DFT results

* In2ScAsS3 in Cm, monoclinic: DFT (r2SCAN) calculated band gap 1.30 eV
* ScInN2 in P-4m2, +1.5% uniaxial strain along [001]: WC cell volume per atom 14.8 Å³ per atom